Computed values

A Zn atom (bonded to 4 O at 1.90 to 2.30 Å) in underdense amorphous InGaZnO4 of density 5.24 g/cm³ (quenched, defect-free, sample ID 6) was studied in LAK on r2SCAN geometries (remark: such values missed their lab check; a learned potential made the glass), where its electric quadrupole interaction constant C_Q(⁶⁷Zn) equals 37.5 MHz.
an isolated H⁰–Y⁰ atom pair (different orbitals for different spins, lowest state found) was studied in scalar-relativistic r2SCAN, where its S² expectation value at an internuclear distance of 0.25 Å equals 6.00, its S² expectation value at an internuclear distance of 0.3 Å equals 6.00, its S² expectation value at an internuclear distance of 0.35 Å equals 2.41, its S² expectation value at an internuclear distance of 0.4 Å equals 2.21, its S² expectation value at an internuclear distance of 0.45 Å equals 2.06 and its S² expectation value at an internuclear distance of 0.5 Å equals 2.02.
Within harmonic transition-state theory on r2SCAN+rVV10//rev-vdW-DF2, the HfSi(210) surface reaction CH3NCH2* → CH3NCH* + H* (Si-terminated slab, cell edges b < c < a) (remark: the same calculation in rev-vdW-DF2 missed its lab check on barriers) is found to have a lg(k_fwd/s⁻¹) at 200 °C of 8.2, a lg(k_fwd/s⁻¹) at 300 °C of 9.1, a lg(k_fwd/s⁻¹) at 400 °C of 9.7, a log₁₀(k_−1/s⁻¹), reverse step, per site with θ = 1 for each reacting adsorbate, T = 300 °C of 8.7 and a log10 of the reaction probability per gas-surface collision at 300 °C of 0.0.
Within r2SCAN+rVV10, P42/nmc tetragonal Hf0.5Zr0.5O2, Fe on 18.8% of cation sites, compensating O vacancies on 4.69% of O sites (no applied stress, one SQS realization with cell contents Hf13Zr13Fe6O61) (remark: the tetragonal cell is distorted, and is tetragonal only on average) is found to have an ECN(Fe) of 4.7, an average bond length lav of Fe of 1.965 Å, an ECN(Hf) of 6.7, an average bond length lav of Hf of 2.134 Å, an ECN(Zr) of 6.5 and an average bond length lav of Zr of 2.138 Å.
Within PBEsol, monoclinic (P21/c) HfO2 with Al on 12.5% of the cation sites and compensating vacancies on 3.12% of the O sites, with the dopants clustered on neighbouring sites (unstrained Hf28Al4O62 supercell) (remark: not checked against measurements) is found to have an average high-frequency dielectric constant ε∞ of 4.74.
the gas-phase dissociative ionization e⁻ + PdCl → Pd + Cl⁺ + 2 e⁻ was studied in CCSD(T)//ωB97X-D3(BJ) (remark: not checked against measurements), where its thermodynamic threshold (T = 0 K) equals 15.76 eV.
gaseous Sn(NHMe)4 (name: tetrakis(methylamido)tin) was studied in ωB97X-D3(BJ), where its zero-point vibrational energy equals 5.891 eV.
Within one-shot HSE06 on r2SCAN+rVV10 orbitals and geometries, a slab model of the orthorhombic Pca21 Hf0.5Zr0.5O2 (100) surface (free-standing, 6 cation layers) (polar axis c, Hf and Zr in alternate planes, 1×2 cell, bare, doped with 2 Y for Hf and 1 O vacancy per 51 Å² cell, dopants in the second cation layer at the face with the lower vacuum level before doping) (remark: not checked against measurements; the doped film is only metastable; the k-mesh can miss a band edge) is found to have an ionisation energy (face with the higher vacuum level before doping) of 8.36 eV, an ionisation energy (face with the lower vacuum level before doping) of 7.77 eV, an electron affinity (face with the higher vacuum level before doping) of 3.49 eV, an electron affinity (face with the lower vacuum level before doping) of 2.91 eV and a computed Eg (counting any surface states) of 4.87 eV.
the gas-phase ion-pair formation e⁻ + BH3(PMe3) → BH2(PMe3)⁺ + H⁻ + e⁻ was studied in PBE0-D3(BJ)//ωB97X-D3(BJ) (remark: not checked against measurements), where its thermodynamic threshold (T = 0 K) equals 9.12 eV.
Within a collision-limit estimate on ωB97M(2)//PBE0-D3(BJ) with Lindemann falloff, the gas-phase reaction SiBr2 → SiBr + Br (remark: not checked against measurements) is found to have a log k upper limit (base 10, k in s⁻¹) at 300 °C and 100 Pa N2 of -23.0.
the surface reaction TiCl3* → TiCl2* + Cl* on the Al-terminated γ-TiAl(110) surface was studied in harmonic transition-state theory on optB88-vdW//rev-vdW-DF2 (remark: the same calculation in rev-vdW-DF2 missed its lab check on barriers), where its lg(k_fwd/s⁻¹) at 200 °C equals 8.7, its lg(k_fwd/s⁻¹) at 300 °C equals 9.4, its lg(k_fwd/s⁻¹) at 400 °C equals 9.9 and its log₁₀(k_−1/s⁻¹), reverse step, per site with θ = 1 for each reacting adsorbate, T = 300 °C equals 11.9.
an O vacancy near the interface of amorphous SiO2 on amorphous InGaZnO4 (0.7 Å into the amorphous InGaZnO4 from interface 2) was studied in r2SCAN (remark: one site in one model; one charge is only metastable; the glass itself may hold the carrier; a lower structure may be missing; the same calculation in HSE06 missed its lab check), where its (+2/0) charge transition level above the a-InGaZnO4 VBM equals 2.26 eV.
Within transition-state theory on r2SCAN+rVV10, the reaction Ru(tmm)(CO)3 → Ru(tmm)(CO)2* + CO* (Ru(tmm)(CO)3 = tricarbonyl(trimethylenemethane)ruthenium) at a full inhibitor layer of butylphosphonic acid (bound by BuPO3H2 → PC4H10O3* + ½ H2; 5.4 per nm²) on bare Cu(111) (1.48 nm² cell, gas at 10 Pa) (remark: not checked against measurements; a higher saddle may lie on the way; a surface atom is drawn up, over an unknown barrier; an unconfirmed saddle; the inhibitors move aside, over an unknown barrier; with estimated vibrations) is found to have a log10 of the attempt frequency for reaction from the adsorbed state in s⁻¹ at 250 °C of 13.0 and a log10[k(250 °C)/s⁻¹] for the adsorbed precursor state reacting of -18.4.
Within transition-state theory on rev-vdW-DF2//r2SCAN+rVV10, the reaction Ru(chd)(CO)3 → Ru(chd)(CO)2* + CO* (Ru(chd)(CO)3 = tricarbonyl(1,3-cyclohexadiene)ruthenium) at a full inhibitor layer of 3-hexyne (bound by hexyne → C6H9* + ½ H2; 3.2 per nm²) on bare Ru(0001) (1.57 nm² cell, gas at 10 Pa) (remark: not checked against measurements; a higher saddle may lie on the way; from a constrained structure, not a true saddle; with estimated vibrations) is found to have an activation energy of the reaction from the adsorbed state, from the local Arrhenius slope at 250 °C of 1.62 eV, a log10[k(250 °C)/s⁻¹] for the adsorbed precursor state reacting of -5.3, a log10 kr (reverse reaction, kr in s⁻¹) at 250 °C of -1.8 and a base-10 logarithm of the reactive sticking coefficient, 250 °C of -20.6.
Sb on Al's site in alpha-Al2O3 in R-3c (net spin 1 μB at charge -3 and 0 μB at charge -4, in a metastable form at charge -4) was studied in HISS (remark: one charge is never the lowest (negative U); an unsure charge correction; this method missed its lab check), where its (-3/-4) thermodynamic transition level above the valence band edge equals 8.55 eV and its (-3/-4) thermodynamic transition level below the conduction band edge equals 0.89 eV.
hexagonal intermetallic ZrCuGa in P63/mmc (structure optimized with r2SCAN) was studied in r2SCAN + Boltzmann transport with a constant mean free path (remark: not checked against measurements; the lattice has imaginary phonons at 295 K in one or more functionals), where its three-axis average of the transverse orbital MR at a field-mean free path product of 100 T nm equals 1.8 %, its three-axis average of the transverse orbital MR at a field-mean free path product of 1000 T nm equals 36 %, its ordinary (orbital) longitudinal magnetoresistance averaged over three axes at a field–mean-free-path product of 100 T nm equals 1.1 % and its ordinary (orbital) longitudinal magnetoresistance averaged over three axes at a field–mean-free-path product of 1000 T nm equals 18 %.
Within harmonic transition-state theory on RPBE//rev-vdW-DF2, the loss of Cl from Al(CH3CH(CH2)CH3)3Cl* to form Al(CH3CH(CH2)CH3)3* + Cl* on the NiAl(110) facet with a mixed aluminum–nickel top layer is found to have a lg(k_fwd/s⁻¹) at 200 °C of 12.7, a lg(k_fwd/s⁻¹) at 300 °C of 12.8, a lg(k_fwd/s⁻¹) at 400 °C of 12.9 and a log₁₀(k_−1/s⁻¹), reverse step, per site with θ = 1 for each reacting adsorbate, T = 300 °C of 12.8.
Within ωB97M-V/SMD//B3LYP-D4 with 12 explicit outer waters, the [TiCl(H2O)5]2+ cation in aqueous media (octahedral coordination, spin doublet) is found to have a total intrinsic atomic orbital (IAO) charge on the outer waters of 0.75 e.
Within optB88-vdW//rev-vdW-DF2, HN(CH3)2 adsorbed on Si-terminated PtSi(011) (axes b < a < c) (remark: the same calculation in rev-vdW-DF2 missed its lab check) is found to have an adsorption energy E_ads (negative = bound) of -1.68 eV and a formation energy relative to CH4(g), NH3(g) and H2(g) of 0.20 eV.
The reaction Si-O + H2O → Si-OH + H-O of one molecule with one Si-O bond in ZrSiO4 in the amorphous state (one reaction site chosen for a low transition state: 1.67 Å bond, attacked Si 4-fold coordinated by O, leaving O linked to 1 Si and 2 Zr, making angles of 98° and 105° with the bond) was studied in r2SCAN+rVV10 (remark: barely checked against measurements; a learned potential made the glass; other bonds change too; probably about 0.2 eV too low, to judge by coupled cluster on molecules; the search is unsure in glasses with a metal; includes the molecule's move from another atom, where it may react more easily), where its activation energy relative to the molecule's lowest-energy state next to the bond equals 0.72 eV.
Within HSE06, a stack of Si3N4 on Si(001) (interface 1) (remark: one small model of the interface; this method missed its lab check) is found to have a VBO, Si relative to a-Si3N4, Ev(Si) − Ev(a-Si3N4) of 1.51 eV and a height of the amorphous Si3N4 conduction band edge above that of Si of 1.81 eV.
Within harmonic transition-state theory on rev-vdW-DF2, the dissociation of cyclo[CH2CH2CH2CHCHCH]* into chd* and H* on the Ir(111) surface (chd: 1,3-cyclohexadiene) (remark: this method missed its lab check on barriers) is found to have a lg(k_fwd/s⁻¹) at 200 °C of 7.5, a lg(k_fwd/s⁻¹) at 300 °C of 8.5, a lg(k_fwd/s⁻¹) at 400 °C of 9.1 and a log₁₀(k_−1/s⁻¹), reverse step, per site with θ = 1 for each reacting adsorbate, T = 300 °C of 5.7.
Within TASK, interstitial H in the near-interface region of the Al2O3/GaN(0001) system (z = 5.1 Å into the GaN from interface 2, GaN N face (000-1) against Al2O3, coordination 1 N (q = +1) and 3 Ga (q = -1)) (remark: one site in one model; the same calculation in HSE06 missed its lab check) is found to have a U_eff = E(q+1) + E(q−1) − 2E(q) at q = 0 of -2.13 eV.
Within transition-state theory with Eckart tunneling on ωB97M-V//ωB97X-D3(BJ), the gas-phase reaction HF + cyclo[OSiH2OSiH2OSiH2] → HOSiH2OSiH2OSiH2F (second reactant: a molecular model of a siloxane ring of three Si; surface modeled: silica) (remark: not checked against measurements) is found to have a common logarithm of the limiting high-pressure reaction probability per collision at 100 °C of -12.4, a common logarithm of the limiting high-pressure reaction probability per collision at 200 °C of -10.5, a common logarithm of the limiting high-pressure reaction probability per collision at 300 °C of -9.2 and a common logarithm of the limiting high-pressure reaction probability per collision at 400 °C of -8.3.